Simulation summary

r²SCAN predicts that CsMgO4P (space group Pnma) has a formation energy of -2.73 eV/atom.
r²SCAN predicts that FeGe3 (space group P-1) has a formation energy of 0.25 eV/atom.
r²SCAN predicts that L12 TaCo3 (space group Pm-3m) has a formation energy of -0.08 eV/atom.
r²SCAN predicts that ScCdIn2 (space group P4/mmm) has a formation energy of -0.40 eV/atom.